Simulation summary

[LDA] V-Mo-Fe compound V2MoFe (Fm-3m), (110)-oriented surface, thickness t = 4.1 Å (remark: doubtful: it includes the strain energy of another functional's geometry): specific surface energy = 3.14 J/m^2
[HSE] Ba-Mg-Zn-Ga compound Ba2MgZn3Ga4 (P-4m2): density of states within about 0.4 eV of the Fermi energy = 0.438 states/eV per atom
[GGA-PBEsol] hafnium titanium nitride HfTiN2 (Pmmn), (010)-oriented surface, thickness t = 6.6 Å: work function φ = 2.52 eV
[HSE] tungsten titanium molybdenum selenide WTiMo2Se8 (Imm2), neutral Mo vacancy (V_Mo), 24-atom supercell: density of states within about 0.4 eV of the Fermi energy = 0.245 states/eV per atom
[LDA] Ti-Cu-Al compound TiCu2Al (Fm-3m), Nb substituting for Ti (Nb_Ti), 1 of 8 replaced: substitution energy E_sub = 0.95 eV
[r²SCAN] La-Cr-Ga compound La2CrGa6 (Fm-3m), (110)-oriented surface, thickness t = 12.6 Å (remark: not the ground state): work function φ = 4.01 eV
[r²SCAN] magnesium indium chromium sulfide Mg2InCr3S8 (R-3m), Fe substituting for Mg (Fe_Mg), 1 of 4 replaced (remark: not the ground state): lattice constant a = 7.241 Å, unit-cell parameter c = 18.04 Å, mean distance between the dopant and its 4 nearest neighbours = 2.354 Å, relative change in volume per atom = -1.209 %
[r2SCAN+rVV10] Mo-Ni compound MoNi5 (P-62m), (10-10)-oriented surface, thickness t = 3.8 Å: work function φ = 4.92 eV
[r2SCAN+rVV10] Hf-Mn-Rh compound Hf5MnRh4 (P4/mmm), (110)-oriented surface, thickness t = 9.0 Å (remark: doubtful): density of states within about 0.2 eV of the Fermi energy = 0.528 states/eV per atom
[r²SCAN] lanthanum lutetium copper oxide LaLuCu2O6 (R32): optical reflectivity at a wavelength of 589 nm = 40.49 %, real part of the complex refractive index at 589 nm = 1.373, k at 589 nm = 1.897, real part of the complex refractive index at 193 nm = 2.220, k at 193 nm = 0.642
[GGA-PBEsol] HgZn7S7Te (Pm), neutral Zn vacancy (V_Zn) (site 1 of 7), 32-atom supercell (remark: doubtful: the moment doesn't fit the electron count, so bands are partly filled on this k-mesh): total spin magnetic moment of the cell = 0.720 μ_B, maximum site-projected spin moment = 0.129 μ_B
[PET-MAD-S 1.6 (machine-learned potential)] strontium palladium gallium silicide SrPd2GaSi (P4/nmm): formation energy = -0.78 eV per atom